Calculated properties

Within r2SCAN, hexagonal Sc₄C₂SbS (P6̄m2, no. 187) (remark: metallic, and in good metals electrons carry most of the heat) is found to have a K/G of 1.50, a longitudinal sound velocity of 7.06 km s⁻¹, a transverse speed of sound of 4.19 km s⁻¹, a mean sound velocity vm of 4.64 km s⁻¹, a characteristic Debye temperature Θ of 540 K and a minimum lattice thermal conductivity of 1.3 W/m-K.
Within r²SCAN+rVV10, tetragonal BaSr₃Pt (I4mm, no. 107) (remark: metallic, and in good metals electrons carry most of the heat) is found to have a K/G of 1.44, a longitudinal sound velocity of 2.74 km s⁻¹, a transverse speed of sound of 1.65 km s⁻¹, a mean sound velocity vm of 1.82 km s⁻¹, a characteristic Debye temperature Θ of 151 K and a minimum lattice thermal conductivity of 0.26 W/m-K.
orthorhombic W₂MoSi₆ (C222, no. 21) was studied in r2SCAN, where its K/G equals 1.40, its longitudinal sound velocity equals 7.21 km s⁻¹, its transverse speed of sound equals 4.36 km s⁻¹, its mean sound velocity vm equals 4.82 km s⁻¹, its characteristic Debye temperature Θ equals 605 K and its minimum lattice thermal conductivity equals 1.6 W/m-K.
Within r2SCAN, monoclinic MnCo₂Ni₈ (C2/m, no. 12) (remark: metallic, and in good metals electrons carry most of the heat) is found to have a K/G of 2.05, a longitudinal sound velocity of 6.16 km s⁻¹, a transverse speed of sound of 3.35 km s⁻¹, a mean sound velocity vm of 3.74 km s⁻¹, a characteristic Debye temperature Θ of 503 K and a minimum lattice thermal conductivity of 1.5 W/m-K.
Ca3Cu2O4Br2 (I4/mmm) was studied in r²SCAN+rVV10, where its K/G equals 1.43, its longitudinal sound velocity equals 4.96 km s⁻¹, its transverse speed of sound equals 2.98 km s⁻¹, its mean sound velocity vm equals 3.30 km s⁻¹, its characteristic Debye temperature Θ equals 393 K and its minimum lattice thermal conductivity equals 0.97 W/m-K.
orthorhombic TiMo₅ (Cmmm, no. 65) was studied in r2SCAN (remark: metallic, and in good metals electrons carry most of the heat), where its K/G equals 2.43, its longitudinal sound velocity equals 6.34 km s⁻¹, its transverse speed of sound equals 3.27 km s⁻¹, its mean sound velocity vm equals 3.66 km s⁻¹, its characteristic Debye temperature Θ equals 436 K and its minimum lattice thermal conductivity equals 1.1 W/m-K.
tetragonal ZrMnGe (P4/nmm, no. 129) was studied in r2SCAN (remark: metallic, and in good metals electrons carry most of the heat), where its K/G equals 1.51, its longitudinal sound velocity equals 5.70 km s⁻¹, its transverse speed of sound equals 3.38 km s⁻¹, its mean sound velocity vm equals 3.74 km s⁻¹, its characteristic Debye temperature Θ equals 429 K and its minimum lattice thermal conductivity equals 1.0 W/m-K.
hexagonal Hf₃IrAu₂Al₃ (P6̄2m, no. 189) was studied in r2SCAN (remark: metallic, and in good metals electrons carry most of the heat), where its K/G equals 2.07, its longitudinal sound velocity equals 4.62 km s⁻¹, its transverse speed of sound equals 2.50 km s⁻¹, its mean sound velocity vm equals 2.79 km s⁻¹, its characteristic Debye temperature Θ equals 319 K and its minimum lattice thermal conductivity equals 0.79 W/m-K.